{"compound": "Mg₃Sc₂SiO₈", "space_group": "Cm", "system": "neutral magnesium vacancy (site 2 of 3), 28-atom simulation cell, with respect to the elemental phases", "method": "HSE06", "defect formation enthalpy ΔHf [eV]": 9.27}
{"compound": "TiTaNb₆", "space_group": "Amm2", "system": "neutral hydrogen interstitial defect, 32-atom simulation cell, with respect to the elemental phases", "method": "PBEsol", "defect formation enthalpy ΔHf [eV]": -0.58}
{"compound": "ZrNb₃C₄", "space_group": "R-3m", "system": "neutral zirconium-on-niobium antisite (site 1 of 2), 32-atom simulation cell, with respect to the elemental phases", "method": "SevenNet-0 (machine-learned potential)", "defect formation enthalpy ΔHf [eV]": -0.73}
{"compound": "UMn₄P₂", "space_group": "P4₂/mnm", "system": "neutral uranium vacancy, 28-atom simulation cell, with respect to the elemental phases", "method": "PBEsol", "remark": "doubtful", "defect formation enthalpy ΔHf [eV]": 3.08}
{"compound": "Y₂CuSe", "space_group": "P2₁/m", "system": "neutral yttrium interstitial, 32-atom simulation cell, with respect to the elemental phases", "method": "r²SCAN", "defect formation enthalpy ΔHf [eV]": 3.74}
{"compound": "Cs₄BeP₂", "space_group": "R-3m", "system": "neutral cesium vacancy (11-fold site), 28-atom simulation cell, with respect to the elemental phases", "method": "r²SCAN", "defect formation enthalpy ΔHf [eV]": 1.77}
{"compound": "Mg₅VO₆", "space_group": "C2/m", "system": "neutral magnesium vacancy (site 3 of 3), 36-atom simulation cell, with respect to the elemental phases", "method": "HSE06", "remark": "doubtful: it includes the strain energy of another functional's geometry", "defect formation enthalpy ΔHf [eV]": 2.75}
{"compound": "Sn3As2Se6", "space_group": "P-3", "system": "neutral Se vacancy, 33-atom cell, from the pure elements", "method": "PBEsol", "defect formation enthalpy ΔHf [eV]": 0.93}